Simulation summary

HISS run on Na3SbCo2O6 (C2/m), (010) surface, 4.5 Å film (remark: doubtful: it includes the strain energy of another functional's geometry) finished: specific surface energy = 1.09 J m-2
r2SCAN run on strontium aluminum arsenide SrAl2As2 (No. 194), (11-20)-oriented surface, 6.0 Å thin film finished: specific surface energy = 0.87 J m-2
HISS run on Sc5ZrAu4 (P4/mmm), (110) surface, 9.4 Å film (remark: doubtful: it includes the strain energy of another functional's geometry) finished: specific surface energy = 1.24 J m-2
r2SCAN run on Ta4Au intermetallic (No. 69), (010)-oriented surface, 9.0 Å thin film finished: specific surface energy = 2.20 J m-2
r2SCAN run on europium(II) hydride (No. 62), (010)-oriented surface, 3.6 Å thin film (remark: doubtful: it includes the strain energy of another functional's geometry) finished: specific surface energy = 0.68 J m-2
r2SCAN run on MnP-type iridium monosilicide (No. 62), (010)-oriented surface, 6.5 Å thin film finished: specific surface energy = 2.01 J m-2
EAM (force field) run on FeCoPdNi (P4mm), (110) surface, 3.6 Å film finished: specific surface energy = 1.81 J m-2
r2SCAN run on magnesium beryllium cadmium telluride MgBeCd2Te4 (No. 8), (010)-oriented surface, 6.6 Å thin film finished: specific surface energy = 0.30 J m-2
PET-OMat-S (machine-learned potential) run on ordered Mg0.8Zn0.2Ag (No. 123), (110)-oriented surface, 4.6 Å thin film finished: specific surface energy = 0.75 J m-2
LDA run on Mo2Ti2CN (No. 44), (010)-oriented surface, 4.2 Å thin film (remark: doubtful: it includes the strain energy of another functional's geometry) finished: specific surface energy = 2.39 J m-2
PET-OMat-S (machine-learned potential) run on CaTi2Ga4 intermetallic (No. 139), (100)-oriented surface, 3.4 Å thin film finished: specific surface energy = 1.42 J m-2
HSE06 run on strontium tin sulfide SrSnS2 (No. 8), (010)-oriented surface, 5.9 Å thin film finished: specific surface energy = 0.18 J m-2
PET-OMat-S (machine-learned potential) run on Cd3Zn2Se2Te3 (Imm2), (100) surface, 8.7 Å film finished: specific surface energy = 0.18 J m-2
r2SCAN run on MgLaGa2Al (I-4m2), (100) surface, 6.5 Å film finished: specific surface energy = 1.21 J m-2
HISS run on La3RhNi2Sn3 intermetallic (No. 189), (10-10)-oriented surface, 12.8 Å thin film (remark: doubtful: it includes the strain energy of another functional's geometry) finished: specific surface energy = 1.16 J m-2
HSE06 run on Nb2Ti2C3N (No. 166), (11-20)-oriented surface, 6.2 Å thin film (remark: doubtful: it includes the strain energy of another functional's geometry) finished: specific surface energy = 3.38 J m-2
r2SCAN run on Ta2MoGa2 intermetallic (No. 127), (100)-oriented surface, 6.7 Å thin film finished: specific surface energy = 2.69 J m-2
HSE06 run on Co4CuGa5 intermetallic (No. 123), (110)-oriented surface, 6.0 Å thin film (remark: doubtful: it includes the strain energy of another functional's geometry) finished: specific surface energy = 0.71 J m-2
optPBE-vdW run on MoPt5Cu4 intermetallic (No. 123), (101)-oriented surface, 5.4 Å thin film (remark: doubtful: it includes the strain energy of another functional's geometry) finished: specific surface energy = 1.87 J m-2
r2SCAN+rVV10 run on Hf2Ni3CuAl2 (P3m1), (11-20) surface, 4.1 Å film finished: specific surface energy = 2.38 J m-2
PBEsol run on BaPt4In6 intermetallic (No. 121), (001)-oriented surface, 10.0 Å thin film finished: specific surface energy = 1.13 J m-2
vdW-DF2 run on Mg2Cd2S3Te (P3m1), (11-20) surface, 10.5 Å film (remark: doubtful: it includes the strain energy of another functional's geometry) finished: specific surface energy = 0.33 J m-2
r2SCAN run on sodium aluminum selenide NaAlSe2 (No. 15), (010)-oriented surface, 13.2 Å thin film finished: specific surface energy = 0.15 J m-2
r2SCAN run on Sr3Ga4 intermetallic (No. 71), (010)-oriented surface, 7.1 Å thin film finished: specific surface energy = 0.85 J m-2
PBEsol run on HfAuCuZn intermetallic (No. 216), (110)-oriented surface, 8.9 Å thin film finished: specific surface energy = 1.70 J m-2
LDA run on PdAl2 (Fm-3m), (110) surface, 18.7 Å film (remark: doubtful: it includes the strain energy of another functional's geometry) finished: specific surface energy = 1.47 J m-2
vdW-DF3-opt2 run on silver copper indium sulfide AgCuIn2S4 (No. 121), (100)-oriented surface, 14.1 Å thin film (remark: doubtful: it includes the strain energy of another functional's geometry) finished: specific surface energy = 1.01 J m-2
MACE-MPA-0 (machine-learned potential) run on NbAu2 (P6/mmm), (10-10) surface, 12.0 Å film finished: specific surface energy = 1.49 J m-2
HISS run on HgFr2F2Cl2 (No. 139), (100)-oriented surface, 12.4 Å thin film (remark: doubtful: it includes the strain energy of another functional's geometry) finished: specific surface energy = 0.18 J m-2
PBEsol run on Pd8Cu2In (C2/m), (100) surface, 19.8 Å film finished: specific surface energy = 1.91 J m-2
PET-OMAD-S (machine-learned potential) run on sodium chloride, (001)-oriented surface, 14.0 Å thin film finished: specific surface energy = 0.17 J m-2 [experiment: surface energy 0.3 J/m² ((001) face, extrapolated to 0 K, cleavage or contact angle)]
r2SCAN+rVV10 run on zirconium manganese germanide ZrMnGe (No. 139), (100)-oriented surface, 11.3 Å thin film finished: specific surface energy = 2.21 J m-2